Simulation summary

compound	space group	method	result
hexagonal gallium borate	P6_322	HSE06	theoretical minimum direct band gap 5.80 eV; theoretical band gap with SOC 5.11 eV; crystallographic density Dx 4.89 g/cm³; energy relative to competing phases 83 meV per atom
tetragonal Sr2NiRuO6	P4/mbm	r²SCAN	mean atomic volume 12 Å³ per atom
monoclinic Nb24As17S10	Cm	r²SCAN	crystallographic density Dx 7.10 g/cm³; energy relative to competing phases 58 meV per atom; crystal binding energy relative to isolated atoms 5.48 eV per atom; total density of states (TDOS) at EF 0.21 per eV per atom
Co4Ni16OsPt19	I4	r²SCAN	crystallographic density Dx 16.00 g/cm³; energy relative to competing phases 23 meV per atom; crystal binding energy relative to isolated atoms 5.34 eV per atom; total density of states (TDOS) at EF 0.85 per eV per atom